First-principles data

We ran r²SCAN with HSE06's shift on melt-quenched amorphous Hf–Si–O–N (30.3 at.% Hf, 5.4 at.% Si, 50.2 at.% O and 14.1 at.% N) (remark: a learned potential made the glass) and found that its calculated Tauc gap is 3.99 eV and its refractive index at 633 nm is 2.171. We ran DFT (r2SCAN) on amorphous Si32Te53S15 (remark: a learned potential made the glass) and found that its static dielectric constant is 9.25. We ran DFT (r2SCAN) on melt-quenched amorphous Hf–Si–O (29.7 at.% Hf, 3.7 at.% Si and 66.7 at.% O) (remark: a learned potential made the glass) and found that its static dielectric constant is 17.5. When amorphous Co42Fe23B21Si14 is calculated with DFT (r2SCAN) (remark: a learned potential made the glass), the density is 7.289 g/cm³, the mean coordination is 11.9, the mean bond length is 2.416 Å and the formation energy is -0.0853 eV/atom. When amorphous Hf57Sc43 oxide is calculated with r²SCAN+rVV10 (remark: a learned potential made the glass), the density is 7.396 g/cm³, the Young's modulus is 154 GPa, the mean coordination of the cations is 6.30, the mean bond length is 2.114 Å and the formation energy is -3.77 eV/atom. When melt-quenched amorphous Sn–Zn–In–Mg–O (19.1 at.% Sn, 10.1 at.% Zn, 5.8 at.% In, 3.9 at.% Mg and 61 at.% O) is calculated with r²SCAN with HSE06's shift (remark: a learned potential made the glass), the refractive index at 633 nm is 2.042. We ran r²SCAN+rVV10 on melt-quenched amorphous GeS (atomic ratio Ge:S = 15:85) (remark: a learned potential made the glass) and found that its density is 2.319 g/cm³, its Young's modulus is 10.5 GPa, its mean coordination is 2.30, its mean bond length is 2.154 Å and its formation energy is -0.0786 eV/atom. When melt-quenched amorphous Al–Lu–Si–Hf–O (21.4 at.% Al, 11.7 at.% Lu, 3.5 at.% Si, 2.3 at.% Hf and 61.2 at.% O) is calculated with r²SCAN with HSE06's shift (remark: a learned potential made the glass), the calculated Tauc gap is 5.82 eV and the refractive index at 633 nm is 1.772. We ran r²SCAN+rVV10 on melt-quenched amorphous Sn–Ga–Ge–W–O (24.7 at.% Sn, 4.7 at.% Ga, 2 at.% Ge, 2 at.% W and 66.6 at.% O) (remark: a learned potential made the glass) and found that its density is 6.191 g/cm³, its Young's modulus is 110 GPa, its mean coordination of the cations is 5.56, its mean bond length is 2.017 Å and its formation energy is -1.78 eV/atom. When melt-quenched amorphous Si–Al–Zr–B–O–N (16.8 at.% Si, 9.2 at.% Al, 9.2 at.% Zr, 4.8 at.% B, 33.6 at.% O and 26.4 at.% N) is calculated with r²SCAN with HSE06's shift (remark: a learned potential made the glass), the calculated Tauc gap is 3.74 eV and the refractive index at 633 nm is 1.973. When melt-quenched amorphous GeSiTeSe (atomic ratio Ge:Si:Te:Se = 50:14:15:21) is calculated with r²SCAN+rVV10 (remark: a learned potential made the glass), the density is 4.772 g/cm³, the Young's modulus is 44.8 GPa, the mean coordination is 3.29, the mean bond length is 2.488 Å and the formation energy is 0.00949 eV/atom. When melt-quenched amorphous Zr–Nb–O (22.9 at.% Zr, 8.9 at.% Nb and 68.2 at.% O) is calculated with r²SCAN with HSE06's shift (remark: a learned potential made the glass), the calculated Tauc gap is 4.36 eV and the refractive index at 633 nm is 2.240. We ran hybrid DFT (HSE06) on melt-quenched amorphous GeSiTeSe (atomic ratio Ge:Si:Te:Se = 40:11:16.2:32.8) (remark: a learned potential made the glass) and found that its calculated gap without tail states is 1.76 eV. When amorphous Si56N44 at 2.300 g/cm³ is calculated with r²SCAN+rVV10 (remark: a learned potential made the glass), the Young's modulus is 147 GPa, the mean bond length is 1.915 Å, the formation energy is -0.657 eV/atom and the pressure is -6.1 GPa. When melt-quenched amorphous Hf–Ge–Si–O (20.7 at.% Hf, 10.3 at.% Ge, 2.3 at.% Si and 66.7 at.% O) is calculated with DFT (r2SCAN) (remark: a learned potential made the glass), the static dielectric constant is 13.0. When amorphous Sb50S50 is calculated with r²SCAN with HSE06's shift (remark: a learned potential made the glass), the refractive index at 1550 nm is 3.255. When melt-quenched amorphous GaGeTe (atomic ratio Ga:Ge:Te = 19:14:67) is calculated with DFT (r2SCAN) (remark: a learned potential made the glass), the static dielectric constant is 23.1. When melt-quenched amorphous Si–Al–O–N (25.7 at.% Si, 11 at.% Al, 53.8 at.% O and 9.5 at.% N) is calculated with r²SCAN+rVV10 (remark: a learned potential made the glass), the density is 2.609 g/cm³, the Young's modulus is 107 GPa, the mean coordination of the cations is 4.06, the mean bond length is 1.694 Å and the formation energy is -2.67 eV/atom. When melt-quenched amorphous GeSiTeSe (atomic ratio Ge:Si:Te:Se = 7:9:62:22) is calculated with r²SCAN+rVV10 (remark: a learned potential made the glass), the density is 5.013 g/cm³, the Young's modulus is 18.1 GPa, the mean coordination is 2.41, the mean bond length is 2.597 Å and the formation energy is -0.0395 eV/atom. We ran r²SCAN+D3 on melt-quenched amorphous AsTe (atomic ratio As:Te = 24:76) (remark: a learned potential made the glass) and found that its formation energy is 0.121 eV/atom. We ran DFT (r2SCAN) on melt-quenched amorphous Zn–Ga–Mg–O (27.4 at.% Zn, 11.3 at.% Ga, 8.5 at.% Mg and 52.8 at.% O) (remark: a learned potential made the glass) and found that its static dielectric constant is 12.3. When melt-quenched amorphous Ta–Zn–O (20.7 at.% Ta, 13.8 at.% Zn and 65.5 at.% O) is calculated with r²SCAN with HSE06's shift (remark: a learned potential made the glass), the calculated Tauc gap is 4.73 eV and the refractive index at 633 nm is 2.075. We ran r²SCAN+rVV10 on amorphous Sn54Ga23In14Zn9 oxide (remark: a learned potential made the glass) and found that its density is 6.371 g/cm³, its Young's modulus is 128 GPa, its mean coordination of the cations is 5.52, its mean bond length is 2.044 Å and its formation energy is -1.80 eV/atom. When melt-quenched amorphous GeSiSe (atomic ratio Ge:Si:Se = 24:12:64) is calculated with a learned potential, the density is 3.780 g/cm³, the number density is 31.91 atoms/nm³ and the mean coordination is 2.708. We ran DFT (r2SCAN) on melt-quenched amorphous Hf–Ta–La–Si–O (17.7 at.% Hf, 8.2 at.% Ta, 4.6 at.% La, 2.3 at.% Si and 67.3 at.% O) (remark: a learned potential made the glass) and found that its static dielectric constant is 18.2. When amorphous Ge16As9Si7Se68 is calculated with r²SCAN with HSE06's shift (remark: a learned potential made the glass), the refractive index at 1550 nm is 2.394. When melt-quenched amorphous Nb–Ta–Ti–O (18.2 at.% Nb, 8.4 at.% Ta, 2.3 at.% Ti and 71.1 at.% O) is calculated with DFT (r2SCAN) (remark: a learned potential made the glass), the static dielectric constant is 24.5. We ran r²SCAN+rVV10 on amorphous Ge12Si6Se61S21 (remark: a learned potential made the glass) and found that its density is 3.595 g/cm³, its Young's modulus is 11.5 GPa, its mean coordination is 2.36, its mean bond length is 2.301 Å and its formation energy is -0.136 eV/atom. We ran DFT (r2SCAN) on melt-quenched amorphous Hf–Zr–Mg–O (17.4 at.% Hf, 10.1 at.% Zr, 8.7 at.% Mg and 63.8 at.% O) (remark: a learned potential made the glass) and found that its static dielectric constant is 19.8. When melt-quenched amorphous GeTeSe (atomic ratio Ge:Te:Se = 30:9:61) is calculated with DFT (r2SCAN) (remark: a learned potential made the glass), the static dielectric constant is 9.35. When a-CoFeNbB (atomic ratio Co:Fe:Nb:B = 30:28:15:27) is calculated with DFT (r2SCAN) (remark: a learned potential made the glass), the density is 7.837 g/cm³, the mean coordination is 11.9, the mean bond length is 2.463 Å and the formation energy is -0.0762 eV/atom. We ran DFT (r2SCAN) on melt-quenched amorphous Si–Ba–O–N (26.1 at.% Si, 16 at.% Ba, 37 at.% O and 20.8 at.% N) (remark: a learned potential made the glass) and found that its static dielectric constant is 11.7.